{"compound": "Sc(C2H4)I2 adsorbed on the Al/Sc-terminated Al3Sc(111) surface", "method": "rev-vdW-DF2", "minimum adsorbate–surface Sc–Al distance [angstrom]": 2.79, "minimum Sc(ads)-Sc(surf) bond distance [angstrom]": 3.46, "minimum adsorbate–surface C–Sc distance [angstrom]": 2.30, "minimum adsorbate–surface H–Sc distance [angstrom]": 2.25, "minimum adsorbate–surface C–Al distance [angstrom]": 2.13, "minimum adsorbate–surface I–Sc distance [angstrom]": 3.01}